DFT results

- hexagonal MoMnCN (P-6m2), +2.25% shear strain between [0001] and [1-100]: SevenNet-0 (machine-learned potential) E(ε) − E(0) -2.107 meV atom⁻¹, shearing stress (τ) 0.806 GPa